First-principles data

Ba2HfTiO6 (space group P4mm, No. 99), missing O atom, crystallographic site 1b, atomic coordinates (0.5, 0.5, 0.96) / DD-RSH-CAM (remark: further charges may be stable) / double donor level (+2/+1) below E_c: 1.21 eV
InSbS (space group C2/m, No. 12), H at an interstitial site / DD-RSH-CAM / transition level (+1/-1) below E_c: 0.52 eV